Calculated properties

An O atom (neighbours Ga at 1.91 Å (which has 4 O), Ga at 1.98 Å (4 O), In at 2.19 Å (5 O), In at 2.26 Å (6 O); 2.0 Å from the defect) at an O vacancy (charge +2; the missing O was bonded to 1 In and 2 Ga; nearest metals Ga at 1.8 Å, In at 2.4 Å, Ga at 2.7 Å, Ga at 3.2 Å and In at 3.6 Å) in a-In–Ga–Zn–O with cation ratio In:Ga:Zn = 1:1:2 was studied in r2SCAN ΔSCF (remark: not checked against measurements; a learned potential made the glass; without the cell's charged background, about 0.2 eV higher per unit of positive charge), where its core-level O 1s binding-energy shift (relative to its element's mean in the defect-free film) equals 0.98 eV.
Within PBEsol ΔSCF on HSE06 geometries, an O atom (bonded to 2 Si at 1.59 to 1.70 Å with an angle of 161°; 2.4 Å from the defect's centre; 0.4 Å into the Si0.75Ge0.25 from the interface) at a Ge vacancy (charge 0; 2.1 Å into the Si0.75Ge0.25 from the interface) in a stack of SiO2/Si0.75Ge0.25(001) system with the in-plane lattice parameter fixed to that of Si (remark: atoms' shifts narrowly missed their lab check; one small model of the interface; the alloy is an ordered stand-in; includes this model's interface dipole) is found to have a core-level O 1s binding-energy shift (relative to the mean line inside the amorphous SiO2 without the defect) of -1.71 eV, an initial-state part of the O 1s shift (relative to the mean line inside the amorphous SiO2 without the defect) of -0.57 eV and a final-state (screening) part of the O 1s shift (relative to the mean line inside the amorphous SiO2 without the defect) of -1.14 eV.
Within r2SCAN ΔSCF on HSE06 geometries, an O atom (bonded to 1 Ga at 1.99 Å, 2 Zn at 2.03 to 2.04 Å and 1 Sn at 2.17 Å; bonded to the added Sn; 2.4 Å into the amorphous InGaZnO4 from the interface) at Sn on Ga's site with added H (charge +2; 2.0 Å into the amorphous InGaZnO4 from the interface) in a stack of amorphous Al2O3 on amorphous InGaZnO4 (remark: atoms' shifts narrowly missed their lab check; one small model of the interface; includes a wider rearrangement of the stack) is found to have a core-level O 1s binding-energy shift (relative to the mean line inside the amorphous InGaZnO4 without the defect) of 0.56 eV.
A surface O atom (bonded to N of the adsorbate; 2.7 Å above the adsorbate-free surface's top heavy atom) beside reacted NF3 (split into NO (with O from the slab, on La and O) and 3 × F (on La)) on bare hexagonal La2O3(0001) (coverage 0.83 per nm²) was studied in PBEsol ΔSCF on r2SCAN+rVV10 geometries (remark: its lab check passed, but had no case like this; the substrate's O line converged slowly; other products may be lower; a little less sure, as it converged slowly), where its core-level O 1s binding-energy shift (relative to the substrate's own line) equals 3.97 eV.
An O atom (bonded to 1 H at 0.96 Å and 1 Si at 1.61 Å with an angle of 115°; 3.1 Å from the defect's centre; 4.5 Å into the amorphous SiO2 from the interface) at a Si dangling bond (backed by two O and one Si) with added F (charge 0; 1.6 Å into the amorphous SiO2 from the interface) in a stack of (111)Si/SiO2 structure was studied in PBEsol ΔSCF on HSE06 geometries (remark: atoms' shifts narrowly missed their lab check; one small model of the interface), where its core-level O 1s binding-energy shift (relative to the mean line inside the amorphous SiO2 without the defect) equals -0.11 eV, its initial-state part of the O 1s shift (relative to the mean line inside the amorphous SiO2 without the defect) equals -0.35 eV and its final-state (screening) part of the O 1s shift (relative to the mean line inside the amorphous SiO2 without the defect) equals 0.24 eV.
An O atom (neighbours Zn at 1.94 Å (which has 4 O), Zn at 2.02 Å (4 O), Zn at 2.07 Å (4 O), Zn at 2.10 Å (4 O), Zn at 2.28 Å (5 O); 2.67 Å from the defect) at interstitial H (charge -1; as H on metal; nearest metals Zn at 1.7 Å, Zn at 1.8 Å, Zn at 2.8 Å, Zn at 3.3 Å and Zn at 3.4 Å) in amorphous GaZnO_x (Ga/Zn = 1/5) was studied in r2SCAN ΔSCF (remark: not checked against measurements; a learned potential made the glass; usually not the lowest form at this charge; without the cell's charged background, about 0.2 eV higher per unit of positive charge), where its core-level O 1s binding-energy shift (relative to its element's mean in the defect-free film) equals -0.71 eV.
Within r2SCAN ΔSCF, an O atom (of a hydroxyl; neighbours In at 2.10 Å (which has 5 O), Zn at 2.14 Å (4 O), Zn at 2.23 Å (4 O); H at 0.975 Å; 0.97 Å from the defect) at interstitial H (charge +1; as a hydroxyl; nearest metals Zn at 2.3 Å, Zn at 2.6 Å, In at 2.7 Å, Ga at 2.7 Å and Zn at 2.7 Å) in amorphous InGaZnO4 (cooled at 270 K/ps) (remark: a learned potential made the glass; without the cell's charged background, about 0.2 eV higher per unit of positive charge) is found to have a core-level O 1s binding-energy shift (relative to its element's mean in the defect-free film) of 1.51 eV.
An O atom (neighbours Ga at 1.87 Å (which has 5 O), Ga at 2.06 Å (5 O), In at 2.24 Å (5 O), In at 2.51 Å (6 O)) in amorphous InGaO_x (In/Ga = 1/2) (pristine, quenched model 5) was studied in LAK ΔSCF on r2SCAN geometries (remark: not checked against measurements; a learned potential made the glass), where its core-level O 1s binding-energy shift (relative to its element's mean in the defect-free film) equals -0.25 eV.
Within PBEsol ΔSCF on r2SCAN+rVV10 geometries, an O atom (in ClOS; bonded to S, and to Hf of the surface) of reacted SOCl2 (split into ClOS (on Hf and O) and Cl (on Hf)) on bare, unpassivated (-111) surface of the monoclinic polymorph of HfO2 (adsorbed at an areal density of 0.76/nm²) (remark: not checked against measurements; other products may be lower) is found to have a core-level O 1s binding-energy shift (relative to O bonded to S in gaseous SOCl2) of -1.39 eV.
An O atom (bonded to C and Hf; O-C 1.43 Å, O-Hf 1.97 Å; one of 2 alike) of intact adsorbed Hf(OtBu)4 on amorphous Al2O3 with 7.2 OH groups/nm² (adsorbed at an areal density of 0.45/nm²) was studied in HSE06 ΔSCF on r2SCAN+rVV10 geometries (remark: not checked against measurements; one small patch, and a learned potential made the glass; the surface is metastable, as it has a lower form; partly dissociated, with a bond stretched by over 18%; a bond of the surface opens), where its core-level O 1s binding-energy shift (relative to O bonded to C and Hf in gaseous Hf(OtBu)4) equals -0.81 eV.
An O atom (neighbours Ga at 1.90 Å (which has 4 O), Zn at 1.99 Å (4 O), Zn at 2.15 Å (5 O), Zn at 2.21 Å (4 O); 2.55 Å from the defect) at an O vacancy (charge 0; the missing O was bonded to 2 Ga and 1 Zn; nearest metals Zn at 1.5 Å, Ga at 1.6 Å, Ga at 2.5 Å, Zn at 3.0 Å and Ga at 3.3 Å) in amorphous GaZnO_x (Ga/Zn = 1/1) was studied in LAK ΔSCF on r2SCAN geometries (remark: not checked against measurements; a learned potential made the glass), where its core-level O 1s binding-energy shift (relative to its element's mean in the defect-free film) equals 0.08 eV.
An O atom (in C4H13MoN2O; bonded to H and Mo; accepting 2 H bonds from O) of the adsorbed product of the step O-Mo(NMe2)3* + H2O → O-Mo(NMe2)2(OH)* + HNMe2 (earlier: Mo(NMe2)4 binds at O-H and loses NMe2 as HNMe2) on α-cristobalite SiO2(101) with 4.9 single silanols per nm² (coverage 0.61 per nm²) was studied in PBEsol ΔSCF on r2SCAN+rVV10 geometries (remark: not checked against measurements; not fully relaxed in its magnetic state; the product may have lower forms), where its core-level O 1s binding-energy shift (relative to O bonded to 2 H in gaseous H2O) equals -2.31 eV.
Within PBEsol ΔSCF on r2SCAN+rVV10 geometries, an O atom (in CH2O; bonded to H and C; donating an H bond to O) of reacted HCOOH (split into CH2O (on W) and O (on W)) on W(110), with half a layer of O in threefold hollows (2×1) (coverage 0.88 per nm²) (remark: not checked against measurements; other products may be lower) is found to have a core-level O 1s binding-energy shift (relative to O bonded to H and C in gaseous HCOOH, after adding the adsorbate-free surface's work function) of -3.41 eV.
An O atom (bonded to 2 Si at 1.61 to 1.62 Å with an angle of 152°; 3.0 Å from the defect's centre; 2.4 Å into the amorphous SiO2 from the Si0.75Ge0.25/SiO2 interface at the channel's upper face) at a Si dangling bond (backed by one Ge, one O and one Si) with added S (charge -1; 0.2 Å into the Si0.75Ge0.25 from the Si0.75Ge0.25/SiO2 interface at the channel's upper face) in a stack of HfO2/SiO2 on Si0.75Ge0.25(001) strained to Si was studied in PBEsol ΔSCF on HSE06 geometries (remark: atoms' shifts narrowly missed their lab check; one small model of the interface; the alloy is an ordered stand-in), where its core-level O 1s binding-energy shift (relative to the same atom without the defect) equals -0.39 eV, its initial-state part of the O 1s shift (relative to the same atom without the defect) equals -0.32 eV and its final-state (screening) part of the O 1s shift (relative to the same atom without the defect) equals -0.07 eV.
An O atom (in C5H13InNO; bonded to H and In, and to Zn of the surface; accepting an H bond from O) of the adsorbed product of the step O-InMe(dmp)* + H2O → O-In(OH)(dmp)* + CH4 (earlier: InMe2(dmp) binds at O-H and loses Me as CH4; dmp = 3-dimethylaminopropyl) on hydroxyl-terminated wurtzite ZnO(0001) with bridging OH at a surface density of 5.6 nm⁻² (adsorbed at an areal density of 0.92/nm²) was studied in PBEsol ΔSCF on r2SCAN+rVV10 geometries (remark: not checked against measurements; the slab has an unscreened polarization field; the product may have lower forms), where its core-level O 1s binding-energy shift (relative to O bonded to 2 H in gaseous H2O) equals -5.76 eV.
Within PBEsol ΔSCF on HSE06 geometries, an O atom (bonded to 1 H at 0.97 Å and 2 Al at 1.81 to 2.01 Å; bonded to the added H; 2.9 Å into the amorphous Al2O3 from the interface at the Ga face (0001) of GaN) at interstitial H (charge +1; 2.6 Å into the amorphous Al2O3 from the interface at the Ga face (0001) of GaN) in a stack of GaN(0001) with an overlayer of Al2O3 (remark: atoms' shifts narrowly missed their lab check; one small model of the interface; the glass has partly ordered) is found to have a core-level O 1s binding-energy shift (relative to the mean line inside the amorphous Al2O3 without the defect) of 1.79 eV, an initial-state part of the O 1s shift (relative to the mean line inside the amorphous Al2O3 without the defect) of 1.54 eV and a final-state (screening) part of the O 1s shift (relative to the mean line inside the amorphous Al2O3 without the defect) of 0.25 eV.
Within r2SCAN ΔSCF, an O atom (neighbours Zn at 1.96 Å (which has 4 O), Zn at 2.09 Å (4 O), In at 2.18 Å (5 O), In at 2.20 Å (5 O)) in a-In–Ga–Zn–O with cation ratio In:Ga:Zn = 2:1:2 (pristine, quenched model 5) (remark: not checked against measurements; a learned potential made the glass) is found to have a core-level O 1s binding-energy shift (relative to its element's mean in the defect-free film) of -0.20 eV.
Within r2SCAN ΔSCF on HSE06 geometries, an O atom (bonded to 4 In at 2.09 to 2.30 Å; 3.8 Å from the defect's centre; 4.8 Å into the amorphous In2O3 from the interface) at an O vacancy (charge +2; 2.6 Å into the amorphous In2O3 from the interface) in a stack of all-amorphous HfO2-on-In2O3 stack (remark: atoms' shifts narrowly missed their lab check; one small model of the interface; includes a wider rearrangement of the stack) is found to have a core-level O 1s binding-energy shift (relative to the same atom without the defect) of 0.95 eV.
An O atom (bonded to H and C; donating an H bond to O) of intact adsorbed acetic acid on amorphous Ta2O5 with 4.7 OH groups/nm² (adsorbed at an areal density of 0.79/nm²) was studied in PBEsol ΔSCF on r2SCAN+rVV10 geometries (remark: not checked against measurements; one small patch, and a learned potential made the glass; the surface is metastable, as it has a lower form; at best metastable, as a reacted form is lower), where its core-level O 1s binding-energy shift (relative to O bonded to H and C in gaseous AcOH) equals -1.57 eV.
An O atom (bonded to 1 Si at 1.62 Å, 1 Hf at 2.10 Å and 1 Zr at 2.42 Å; 3.1 Å from the defect's centre; at the interface) at an O vacancy with added 2 H (charge 0; 0.9 Å into the orthorhombic Hf0.5Zr0.5O2 from the interface) in a stack of o-Hf0.5Zr0.5O2(100)/a-SiO2 heterostructure was studied in HSE06 ΔSCF (remark: atoms' shifts narrowly missed their lab check; one small model of the interface; the alloy is an ordered stand-in), where its core-level O 1s binding-energy shift (relative to the mean line inside the orthorhombic Hf0.5Zr0.5O2 without the defect) equals 0.18 eV.
An O atom (neighbours Ga at 1.88 Å (which has 4 O), Zn at 1.93 Å (4 O), Zn at 2.00 Å (4 O), In at 2.39 Å (6 O)) in a-In–Ga–Zn–O with cation ratio In:Ga:Zn = 4:1:1 (pristine, quenched model 7) was studied in r2SCAN ΔSCF (remark: not checked against measurements; a learned potential made the glass), where its core-level O 1s binding-energy shift (relative to its element's mean in the defect-free film) equals 0.13 eV.
Within HSE06 ΔSCF, an O atom (bonded to 3 Al at 1.72 to 2.02 Å; 2.4 Å from the defect's centre; 2.3 Å into the amorphous Al2O3 from the interface) at an O vacancy (charge 0; 3.8 Å into the amorphous Al2O3 from the interface) in a stack of (001)Si/Al2O3 structure (remark: atoms' shifts narrowly missed their lab check; one small model of the interface; includes a wider rearrangement of the stack) is found to have a core-level O 1s binding-energy shift (relative to the mean line inside the amorphous Al2O3 without the defect) of -0.99 eV.
An O atom (bonded to 2 Si at 1.64 to 1.66 Å with an angle of 161°; 2.6 Å from the defect's centre; 2.9 Å into the amorphous SiO2 from the interface) at an O vacancy (charge 0; 2.2 Å into the amorphous SiO2 from the interface) in a stack of SiO2 on Si0.5Ge0.5(001) strained to Si was studied in PBEsol ΔSCF on HSE06 geometries (remark: atoms' shifts narrowly missed their lab check; one small model of the interface; the alloy is an ordered stand-in), where its core-level O 1s binding-energy shift (relative to the same atom without the defect) equals -0.32 eV, its initial-state part of the O 1s shift (relative to the same atom without the defect) equals -0.02 eV and its final-state (screening) part of the O 1s shift (relative to the same atom without the defect) equals -0.30 eV.
An O atom (neighbours Zn at 1.99 Å (which has 4 O), In at 2.10 Å (5 O), In at 2.20 Å (5 O), In at 2.38 Å (5 O); 3.97 Å from the defect) at an O vacancy (charge +2; the missing O was bonded to 4 In; nearest metals In at 2.2 Å, In at 2.2 Å, In at 2.4 Å, In at 2.4 Å and In at 3.0 Å) in amorphous InZnO_x (In/Zn = 5/1) was studied in LAK ΔSCF on r2SCAN geometries (remark: not checked against measurements; a learned potential made the glass; without the cell's charged background, about 0.2 eV higher per unit of positive charge), where its core-level O 1s binding-energy shift (relative to its element's mean in the defect-free film) equals 0.71 eV.
An O atom (bonded to 1 H at 0.98 Å and 2 Hf at 2.04 to 2.17 Å; bonded to the added H; 0.7 Å into the monoclinic HfO2 from the interface) at interstitial H (charge +1; 0.2 Å into the monoclinic HfO2 from the interface) in a stack of (001)-oriented monoclinic HfO2 on amorphous SiO2 was studied in PBEsol ΔSCF on HSE06 geometries (remark: atoms' shifts narrowly missed their lab check; one small model of the interface), where its core-level O 1s binding-energy shift (relative to the same atom without the defect) equals 2.11 eV, its initial-state part of the O 1s shift (relative to the same atom without the defect) equals 1.42 eV and its final-state (screening) part of the O 1s shift (relative to the same atom without the defect) equals 0.69 eV.
An O atom (bonded to 2 Si at 1.61 to 1.64 Å with an angle of 152°; 3.4 Å from the defect's centre; 0.6 Å into the amorphous Si4O5N2 from the interface) at an O vacancy with added H (charge +1; 0.1 Å into the Si from the interface) in a stack of (001)Si/Si4O5N2 structure was studied in HSE06 ΔSCF (remark: atoms' shifts narrowly missed their lab check; one small model of the interface), where its core-level O 1s binding-energy shift (relative to the mean line inside the amorphous Si4O5N2 without the defect) equals -0.04 eV.
An O atom (neighbours Zn at 1.89 Å (which has 3 O), Zn at 1.95 Å (5 O), Zn at 1.98 Å (5 O); 3.06 Å from the defect) at interstitial H (charge -1; as H on metal; nearest metals Zn at 1.6 Å, Zn at 1.6 Å, Ga at 3.0 Å, Zn at 3.5 Å and Zn at 3.6 Å) in amorphous GaZnO_x (Ga/Zn = 1/2) was studied in r2SCAN ΔSCF (remark: not checked against measurements; a learned potential made the glass; usually not the lowest form at this charge; includes a lasting rearrangement of the glass; without the cell's charged background, about 0.2 eV higher per unit of positive charge), where its core-level O 1s binding-energy shift (relative to its element's mean in the defect-free film) equals -1.00 eV.
Within HSE06 ΔSCF on r2SCAN+rVV10 geometries, an O atom (bonded to N and Si of the surface) of adsorbed atomic O on β-Si3N4(10-10) with 4.5 NH2 and 4.5 NH per nm² (coverage 0.76 per nm²) (remark: not checked against measurements; at best metastable, as a reacted form is lower; a bond of the surface opens; less sure, as electrons probably drifted into a level that the hole pulls down) is found to have a core-level O 1s binding-energy shift (relative to O bonded to 2 H in gaseous H2O) of -3.43 eV.
An O atom (bonded to 3 Al at 1.77 to 1.85 Å; 1.6 Å into the amorphous Al2O3 from the interface) in a stack of amorphous Al2O3 on amorphous InGaZn4O7 was studied in r2SCAN ΔSCF on HSE06 geometries (remark: atoms' shifts narrowly missed their lab check; one small model of the interface), where its core-level O 1s binding-energy shift (relative to the mean line inside the amorphous Al2O3) equals -0.34 eV.
Within HSE06 ΔSCF on HSE06+D3(BJ) geometries, an O atom (bonded to 1 O at 1.44 Å and 1 Hf at 2.02 Å with an angle of 107°; 0.0 Å from the defect's centre; 2.5 Å into the amorphous HfO2 from the interface) at an O dangling bond (backed by one Hf) (charge +1; 2.5 Å into the amorphous HfO2 from the interface) in a stack of amorphous HfO2 on monolayer WS2 (remark: atoms' shifts narrowly missed their lab check; one small model of the interface; atoms move off their sites) is found to have a core-level O 1s binding-energy shift (relative to the mean line inside the amorphous HfO2 without the defect) of 1.87 eV.
An O atom (in CO; bonded to C; O-C 1.14 Å) of the adsorbed product of the step Co(C5H5)(CO)* → Co(C5H5)* + CO* (earlier: CoCp(CO)2 dissociates at its bond to CO) on bare Al(111) (coverage 0.91 per nm²) was studied in r2SCAN ΔSCF on r2SCAN+rVV10 geometries (remark: not checked against measurements; the product may have lower forms), where its core-level O 1s binding-energy shift (relative to O bonded to C in gaseous CoCp(CO)2, after adding the adsorbate-free surface's work function) equals -2.26 eV, its initial-state part of the O 1s shift (relative to O bonded to C in gaseous CoCp(CO)2, after adding the adsorbate-free surface's work function) equals 1.00 eV and its final-state (screening) part of the O 1s shift (relative to O bonded to C in gaseous CoCp(CO)2, after adding the adsorbate-free surface's work function) equals -3.26 eV.
An O atom (bonded to 1 Si at 1.62 Å, 1 Al at 1.82 Å and 1 Ti at 2.23 Å; bonded to the added Al; 2.2 Å into the amorphous SiO2 from the electrode's outer plane) at Al on N's site (2.0 Å into the amorphous SiO2 from the electrode's outer plane) in a stack of amorphous SiO2 film with TiN(001) top and bottom electrodes and 1.7 × 10¹⁴ cm⁻² of extra oxygen was studied in r2SCAN ΔSCF (remark: atoms' shifts narrowly missed their lab check; one small model of the interface; atoms move off their sites; the shift's zero is unsure by a few tenths of an eV), where its core-level O 1s binding-energy shift (relative to the mean line 3 to 5.5 Å from the metal in the amorphous SiO2 without the defect) equals -0.74 eV.